Calculated properties

InMgF₆ (space group Fm3̄m, #225) | r²SCAN | Dsw: 542 meV Å² | micromagnetic exchange constant: 1.7 pJ/m
Co₅CrP (space group P4/mmm, #123) | r2SCAN + spin-orbit coupling | anisotropy constant K: -0.23 MJ/m³ | MAE: -0.019 meV per magnetic atom
Hg₂Rh (space group P4/mmm, #123) | r²SCAN | spectral width of the hyperbolic regime: 0.00 eV
tetragonal NbP(001)/tetragonal ZnF₂(100) interface | r2SCAN+rVV10 (remark: this method failed a lab check: work of separation) | work of separation W_sep: 1.03 J/m^2
Sn₂AuCuSr (space group I4̄m2, #119), recoil-free γ-ray resonance absorption by gold-197 | r²SCAN | Au quadrupole splitting: -0.29 mm/s | EFG Vzz (Au): -2.73 ×10²¹ V/m² | Au-site field-gradient asymmetry parameter: 0.00
GaMn₄V (space group C2/m, #12) | r2SCAN + spin-orbit coupling | mL(Ga) with the spin axis along [0.03 0 1]: -0.002 Bohr magnetons | Ga orbital moment for magnetization along the b axis: -0.001 Bohr magnetons
IrCo₂V (space group P4/mmm, #123) | r²SCAN | Co-site field-gradient asymmetry parameter: 0.74
HgRb₂TeSe (space group P2₁/m, #11) | r2SCAN+rVV10 | EFG Vzz (Hg): 55.0 ×10²¹ V/m² | Hg-site field-gradient asymmetry parameter: 0.45 | magnitude of e²qQ/h at the Hg site: 514 MHz | highest Hg NQR frequency: 266 MHz
Lu/InGaAs₂(001) interface | r2SCAN with HSE06 band edges (remark: this method failed a lab check: a barrier's change between two contacts on one III–V crystal; this method failed a lab check: a barrier's change between two nitrides or other such compounds on Si or Ge) | n-type barrier height: -0.47 eV | p-type barrier height: 0.99 eV
Cr₂CdNdO₈ (space group I4̄m2, #119) | r2SCAN+U shifted to the HSE06 gap (remark: 4f levels left out) | absorption coefficient at 589 nm from direct transitions: 36 per μm
CrRb₂H₅ (space group P4/mmm, #123) | r²SCAN | magnetic transition temperature from mean-field theory (MFT): 185 K | Weiss temperature θW: -203 K | magnon bandwidth W: 31 meV | spin-wave velocity vsw (maximum): 17 km s⁻¹ | minimum magnon velocity v_min: 2.1 km s⁻¹
tetragonal TaAs(001)/orthorhombic Zr₃AlN(010) interface | r2SCAN+rVV10 (remark: the work of separation and contact potential missed their lab checks) | work of separation W_sep: 3.14 J/m^2
MgCo (space group P4/nmm) | r2SCAN + spin-orbit coupling | Co orbital moment for magnetization along the c axis: 0.070 Bohr magnetons
cubic InSb(111)A/rhombohedral Al₂O₃(0001) interface | r2SCAN+rVV10 | interface dipole potential: -0.43 eV
cubic In₂O₃(100)/tetragonal Cu₂ZnGeS₄(001) interface | r2SCAN+rVV10 | work of separation W_sep: 0.67 J/m^2 | interface dipole potential: 0.80 eV
IrMn₄V₅ (space group P4/mmm, #123) | r2SCAN + spin-orbit coupling | anisotropy constant K: 2.42 MJ/m³ | MAE: 0.23 meV per magnetic atom
Au2MnGe (space group Pmma), 197Au Mössbauer spectrum | r²SCAN | Au quadrupole splitting: 2.02 mm/s | EFG Vzz (Au): 17.7 ×10²¹ V/m² | Au-site field-gradient asymmetry parameter: 0.68
Zr6Ru5Ir (space group Immm) | r²SCAN | EFG Vzz (Ir): 1.66 ×10²¹ V/m² | Ir-site field-gradient asymmetry parameter: 0.20 | magnitude of e²qQ/h at the Ir site: 32.7 MHz | highest Ir NQR frequency: 16.4 MHz
Ca₂BaTe₃ (space group P3̄m1, #164) | r2SCAN + spin-orbit coupling | intrinsic Seebeck coefficient along the c axis at 900 K: -211 μV K⁻¹
stannite-type CdCu₂GeTe₄, neutral Ge vacancy (VGe), Ge-rich chemical potentials | r2SCAN+rVV10 (remark: ends as Cu on Ge's site, 4.3 Å from a vacancy of Cu) | E_form: 0.93 eV
HfZr5N3 (space group Cmmm) | r²SCAN | lowest plasmon excitation energy: 14.80 eV | spectral width of the hyperbolic regime: 0.00 eV
pyrite-type PdSb₂(100)/orthorhombic FeSe₂(010) interface | r2SCAN+rVV10 with HSE06 band edges (remark: this method failed a lab check: a barrier's change between two metals on one substrate) | n-type barrier height: 0.99 eV | p-type barrier height: 0.56 eV
TiSi₂(001) (Fddd)/β-PbF₂(111) interface | r2SCAN+rVV10 with HSE06 band edges (remark: this method failed a lab check: a barrier's change between two metals on one substrate) | n-type barrier height: 1.10 eV
amorphous Si2N2O, O vacancy, mean over sites | HSE (remark: this method missed its lab check in oxides; a learned potential made the glass; only 4 of 12 sites gave a value) | E_vert(-2→-1) referenced to the valence band maximum: 2.61 eV | Ec − E_vert(-2→-1): 1.96 eV